Calculated properties

| crystal | symmetry | method | elastic constant (C44) [GPa] | elastic constant (C55) [GPa] | elastic constant (C66) [GPa] |
|---|---|---|---|---|---|
| AsCo2NSr | Cmcm, orthorhombic | r2SCAN meta-GGA | 57.4 | 79.9 | 65.4 |